Computed values

r²SCAN predicts that ScFeSiSe in C2/m (periodic 2/2 multilayer) has a near-Fermi-level density of states (DOS, window half-width ≈ 0.4 eV) of 0.384 states/eV per atom, a spin polarization near E_F of -41.74 % and a maximum local spin moment of 2.893 Bohr magnetons.

HSE06 predicts that ordered InSe0.5S0.5 in P4/mmm (periodic 1/1 multilayer) has a near-Fermi-level density of states (DOS, window half-width ≈ 0.4 eV) of 0.379 states/eV per atom.

HSE12s predicts that YNi2Si2 in P4/nmm has a near-Fermi-level density of states (DOS, window half-width ≈ 0.4 eV) of 0.359 states/eV per atom.

PBEsol gives ordered Ta0.5Nb0.5MnFe in Imm2 (periodic 1/1 multilayer) a near-Fermi-level density of states (DOS, window half-width ≈ 0.4 eV) of 1.408 states/eV per atom.

WC predicts that SrLiIn2Sn in I4mm has a near-Fermi-level density of states (DOS, window half-width ≈ 0.4 eV) of 0.229 states/eV per atom.

mBEEF gives WFePt2 in P4/mmm a near-Fermi-level density of states (DOS, window half-width ≈ 0.4 eV) of 0.524 states/eV per atom, a spin polarization near E_F of -25.74 % and a maximum local spin moment of 3.210 Bohr magnetons.

LDA (VWN) predicts that Rh6FeIr in P-6m2 (1 + 1 superlattice) has a near-Fermi-level density of states (DOS, window half-width ≈ 0.4 eV) of 1.282 states/eV per atom, a spin polarization near E_F of 11.55 % and a maximum local spin moment of 2.921 Bohr magnetons.

PBEsol predicts that IrGe in P63/mmc has a near-Fermi-level density of states (DOS, window half-width ≈ 0.4 eV) of 0.352 states/eV per atom.

r²SCAN gives Y2PtAl in Amm2 a near-Fermi-level density of states (DOS, window half-width ≈ 0.4 eV) of 0.850 states/eV per atom.

r²SCAN gives SrNiAu2 in R3m (remark: doubtful: the average over energy may be far from the value at the Fermi level itself, and can even change the other way) a near-Fermi-level density of states (DOS, window half-width ≈ 0.4 eV) of 0.585 states/eV per atom.

r2SCAN-L gives CaHfSb2 in R-3m a near-Fermi-level density of states (DOS, window half-width ≈ 0.4 eV) of 0.208 states/eV per atom.

MS2 gives WPtAl in P4/nmm a near-Fermi-level density of states (DOS, window half-width ≈ 0.4 eV) of 0.438 states/eV per atom.

PBEsol gives FeCo2Ir2ZnGa2 in P4/mmm (periodic 2/2 multilayer) a near-Fermi-level density of states (DOS, window half-width ≈ 0.4 eV) of 0.521 states/eV per atom, a spin polarization near E_F of -8.38 %, a maximum local spin moment of 2.831 Bohr magnetons, an orbital magnetic moment μ_L of the most magnetic species of 0.064 Bohr magnetons, a shear modulus (VRH average) of 100.2 GPa and a Hill-averaged Young's modulus of 262.1 GPa.

SOGGA11 gives Pd2AlSn in P2_1/c (periodic 2/2 multilayer) a near-Fermi-level density of states (DOS, window half-width ≈ 0.4 eV) of 0.279 states/eV per atom.

PBEsol gives LiMgIr4Sn4 in Pmm2 (periodic 1/1 multilayer) a near-Fermi-level density of states (DOS, window half-width ≈ 0.4 eV) of 0.416 states/eV per atom.

r²SCAN predicts that In2Al2PNSb2 in Pmm2 (periodic 1/1 multilayer) has a near-Fermi-level density of states (DOS, window half-width ≈ 0.4 eV) of 0.163 states/eV per atom.

WC predicts that BaMg2AuCd in I4mm has a near-Fermi-level density of states (DOS, window half-width ≈ 0.4 eV) of 0.649 states/eV per atom.

r²SCAN predicts that Pt4CoNi in P4/nmm (2 + 2 superlattice) has a near-Fermi-level density of states (DOS, window half-width ≈ 0.4 eV) of 0.836 states/eV per atom, a spin polarization near E_F of -48.50 %, a maximum local spin moment of 2.241 Bohr magnetons and an orbital magnetic moment μ_L of the most magnetic species of 0.064 Bohr magnetons.

HSE06 gives LaAuInGa2 in Imm2 a near-Fermi-level density of states (DOS, window half-width ≈ 0.4 eV) of 0.235 states/eV per atom.

vdW-DF-cx predicts that HfBiSb in P4/nmm (periodic 1/1 multilayer) has a near-Fermi-level density of states (DOS, window half-width ≈ 0.4 eV) of 0.344 states/eV per atom.

LDA (VWN) predicts that CoSi in Pnma has a near-Fermi-level density of states (DOS, window half-width ≈ 0.4 eV) of 0.544 states/eV per atom.

vdW-DF gives BaGa3Al in I4mm a near-Fermi-level density of states (DOS, window half-width ≈ 0.4 eV) of 0.291 states/eV per atom.

AM05 gives FePdNi2 in P4/mmm a near-Fermi-level density of states (DOS, window half-width ≈ 0.4 eV) of 0.907 states/eV per atom, a spin polarization near E_F of -59.71 % and a maximum local spin moment of 2.939 Bohr magnetons.

HSE06 predicts that δ1-MoN has a near-Fermi-level density of states (DOS, window half-width ≈ 0.4 eV) of 0.446 states/eV per atom.